r2SCAN+rVV10 gives a wurtzite Zn0.67Mg0.33O(0001) capacitor with short-circuited Cu(111) electrodes (8-cation-plane alloy film, zigzag-chain minority-cation order, Cu (fcc) strained to match, abrupt contacts, single-domain state, planes indexed from the contact P points away from) (remark: not checked against measurements) a DOS(EF) of cation plane 7 of 0.0093 per eV per cation and a DOS(EF) of cation plane 8 of 0.065 per eV per cation.
optB88-vdW//rev-vdW-DF2 gives the reaction Si3H8* → SiH3SiHSiH3* + H* on Si-terminated HfSi(210) (axes b < c < a) (remark: the same calculation in rev-vdW-DF2 missed its lab check; an adsorbate has partly split; the barrier may be too low, as DFT didn't follow the whole path) an energy barrier for the surface reaction from the adsorbed initial state of 0.62 eV.
transition-state theory on HSE06-D3(BJ)//r2SCAN+rVV10 predicts that the reaction Se (adatom) + Si (top layer) → Se (top layer) + Si (adatom) (an adatom's exchange into the top layer) on clean Si0.5Ge0.5(001)-2×1, strained to the lattice of Si (−2.0%) (2.36 nm² cell) (remark: not checked against measurements; one random arrangement of the alloy) has a log10 k (k in s⁻¹) at 400 °C of 0.3, a log10 k (k in s⁻¹) at 600 °C of 3.2, a log10 k (k in s⁻¹) at 800 °C of 5.0 and a log10 k (k in s⁻¹) at 1000 °C of 6.3.
RPBE//rev-vdW-DF2 predicts that AlF3 adsorbed on Rh(100) (remark: the same calculation in rev-vdW-DF2 missed its lab check) has an Ead (negative = bound) of -0.68 eV and a formation energy relative to Al(s), HF(g) and H2(g) of -4.19 eV.
r2SCAN+rVV10//rev-vdW-DF2 gives adsorbed NH2 on Mo(321) with preadsorbed NH at 14.4 per nm² (surface cell area 1.11 nm²) (remark: the same calculation in rev-vdW-DF2 missed its lab check on clean surfaces; the search may have missed a lower arrangement of the layer) an energy of formation from NH3(g) and H2(g) of -1.44 eV and a change in E_ads with respect to the pristine surface (positive = less strongly bound) of 0.43 eV.
r2SCAN with HSE06 band edges gives a cobalt-for-niobium substitution in B-Nb2O5 (remark: a further charge may be stable; this method missed its lab check) a lowest stable charge state of -3 e.
PBEsol ΔSCF on r2SCAN+rVV10 geometries predicts that a C atom (bonded to H and 2 C) of intact adsorbed hexafluoroacetylacetone (enol) on aminated monoclinic HfO2(001) with 3.8 × 10¹⁴ cm⁻² bridging NH2 and 3.8 × 10¹⁴ cm⁻² bridging OH (surface coverage 0.95 nm⁻²) (remark: not checked against measurements; the surface is metastable, as it has a lower form; at best metastable, as a reacted form is lower; a bond of the surface opens) has a shift in carbon 1s binding energy from that of carbon bonded to hydrogen and 2 carbon atoms in hexafluoroacetylacetone vapour of -2.76 eV.
DFT-PBEsol gives SrF2 (Fm-3m) (fluorite-type structure, in shear on (111) along [11-2], other stresses relaxed) (remark: the same calculation in r2SCAN missed its lab check; in r2SCAN an instability sets in before the peak) an ideal shear strength (first maximum of the true stress) of 9.46 GPa.
DD-PBE0 on HSE06 geometries predicts that Ca on Al's site next to Ca on Al's site in alpha-Al2O3 (R-3c) (charge -1, spin 1/2, about C1 symmetry, nucleus: Ca with 6 O at 2.08 to 2.34 Å, part of the defect, 2.12 Å from the atom with the most spin) has a CQ(⁴³Ca) of -4.94 MHz and a spin-up minus spin-down electron count in the atom's Voronoi cell of 0.017 electrons.
DFT-r2SCAN predicts that an O atom (bonded to 3 Ga and 1 Zn; to 2 Ga and 1 Zn without the defect; 3.84 Å from the defect) at interstitial H (charge +1; as a hydroxyl; nearest metals Ga at 2.5 Å, Ga at 2.5 Å, Zn at 2.9 Å, In at 3.0 Å and In at 4.0 Å) in amorphous multicomponent oxide with In, Ga and Zn cations in a mole ratio of 1:2:1 (remark: such values missed their lab check; a learned potential made the glass; includes a lasting rearrangement of the glass) has a ¹⁷O quadrupolar coupling constant C_Q of 5.51 MHz and an electric-field-gradient (EFG) asymmetry η of 0.27.
RPBE on r2SCAN geometries gives a lanthanum-for-silicon substitution in hexagonal Nb1 Si2 (#180) (remark: not checked against measurements) a defect formation energy of dissolved La, chemical potentials fixed by bulk La and bulk Si of 4.29 eV.
rev-vdW-DF2 predicts that HCHO(a) → HCO(a) + H(a) on the Ru(0001) surface with a preadsorbed oxygen density of 11.8 atoms/nm² (surface cell area 1.02 nm²) (remark: this method missed its lab check on clean surfaces' barriers; the barrier may be too high, as the path starts above the reactants' lowest state; any barrier to entering the layer is left out) has a transition-state level on the energy profile, with the gas-phase reactant as zero of 0.13 eV.
RPBE on r2SCAN geometries gives Ga migration by the vacancy mechanism in Ni3Si (Pm-3m) (on Ni's site, paired with a vacancy of Ni, rich limits set by the pure elements or spontaneous vacancies, ignoring other compounds) (remark: the same calculation in r2SCAN missed its lab check; an upper bound; diffusion in real samples may be far faster) an activation energy of diffusion with equilibrium vacancies, Ni-rich of 2.11 eV and an activation energy of diffusion with equilibrium vacancies, Si-rich of 1.54 eV.
r2SCAN+rVV10//rev-vdW-DF2 gives the reaction HfH(cyclo[CCHCHCHCH])CpCl* → HfH(cyclo[CCHCHCHCH])(Cp)* + Cl* on Hf/N-terminated HfN(100) (remark: the same calculation in rev-vdW-DF2 missed its lab check) an energy barrier for the surface reaction from the adsorbed initial state of 0.25 eV.
DFT-PBEsol gives ZrN (Fm-3m) (under a constant hydrostatic tension of 2 GPa, in tension along [111], other stresses relaxed, stress and strain counted from the hydrostatic state) (remark: not checked against measurements; in r2SCAN an instability sets in before the peak) an ideal strength in tension (first peak of the true stress vs. strain curve) of 90.5 GPa and an engineering strain at the peak of the tensile stress–strain curve of 42.5 %.
DD-RSH-CAM gives boron in an interstitial position in cubic ordered Ga0.25Al0.75P (#215) (atomically ordered alloy) (remark: a lower state may be missing; this method missed its lab check) a trap level Et − Ev (3+/+) of 0.55 eV and a trap depth Ec − Et (3+/+) of 1.91 eV.
r2SCAN+rVV10 predicts that a gain peak (mostly the bend of OH bonded to Si) in the infrared difference spectrum (after less before, reacting groups only, field normal to the surface, 20 cm-1 line width) of the step O-H* + Hf(NMe2)4 → O-Hf(NMe2)3* + HNMe2 on 4H-SiC(0001), with one OH on each top Si atom (1.0 nm² cell) (remark: an idealized termination; the product may have lower forms) has a harmonic wavenumber of 1224 1/cm.
PW6B95-D3(BJ)//ωB97X-D3(BJ) gives an intermediate of the gas-phase protolysis Co(EtCp)2 + HI → Co(EtCp)I + EtCpH (doublet, whose only reacting bonds are the old Co-C and the new H-C; EtCpH: 1-ethylcyclopentadiene) (remark: not checked against measurements) a 298 K enthalpy referenced to the isolated reactants of 39.9 kJ mol⁻¹.
DFT-r2SCAN predicts that a V_N–Cl pair near the SiO2/GaN heterointerface on the polar faces (at a depth of 1.3 Å in GaN, measured from interface 1 between its Ga face (0001) and SiO2) (remark: one site in one model; shallow levels aren't counted) has an energetically favoured charge state with EF at the top of the GaN valence band of 2 e and an equilibrium charge state with EF at the conduction band edge of GaN of 0.00 e.
HSE06-D3(BJ)//r2SCAN+rVV10 predicts that the reaction Ga* + 3 F* + 2 H(Me2amd)(g) → Ga vacancy + GaF(Me2amd)2(g) + 2 HF(g) (Me2amd = N,N'-dimethylacetamidinate) at a top Ga atom (originally bonded to 5 F) on GaF3 in the amorphous phase (1.39 nm² surface cell) (remark: r2SCAN+rVV10 missed its lab check on which materials etch; one site of one small amorphous model) has a net reaction energy per atom removed of 2.23 eV.
ωB97M-V//r2SCAN+rVV10 predicts that the reaction Y* + 3 F* + 2 CH4(g) → YF(CH3)2(g) + 2 HF(g) at the added Y atom (originally bonded to 6 F) on YF3(010) with one added YF3 unit (1.66 nm² cell) (remark: r2SCAN+rVV10 missed its lab check on which materials etch) has a net reaction energy per atom removed of 8.84 eV.
In the lab, Pt (Fm-3m) shows a mean surface energy of 2.28 J/m² (polycrystal). LDA on rescaled PBEsol geometries gives the (301) face of cubic Pt (#225) (unreconstructed (100) vicinal) (remark: not checked against measurements) a γ_surf of 2.5 J/m^2.
ωB97M-V/SMD//B3LYP-D4 with 12 explicit outer waters predicts that the aqueous equilibrium [Mg(C3H2O4)(H2O)4] ⇌ [Mg(C3H2O4)(OH)(H2O)3]⁻ + H⁺ (ligand, in any protonation state: malonate) (remark: this method missed its lab check; the method's mean absolute error on like measurements is 1.6 log units) has a pKa value at 25 °C of 9.9 and a standard Gibbs free energy of reaction at 25 °C of 56.6 kJ mol⁻¹.
LAK on r2SCAN geometries gives an O atom (bonded to 1 In and 2 Ga; 2.90 Å from the defect) at interstitial H (charge +1; as a hydroxyl; nearest metals Zn at 2.4 Å, Ga at 2.6 Å, In at 2.7 Å, Ga at 2.9 Å and Ga at 3.3 Å) in amorphous multicomponent oxide with In, Ga and Zn cations in a mole ratio of 1:4:1 (remark: such values missed their lab check; a learned potential made the glass) a ¹⁷O quadrupolar coupling constant C_Q of 5.04 MHz.